tetragonal Ti-Cu-Pd compound Ti2CuPd5 [I4/mmm] (-2.4% biaxial strain in the (001) plane) was studied in EAM (force field), where its min. optical phonon freq. at Γ (imag. as negative) equals 43.98 cm^-1.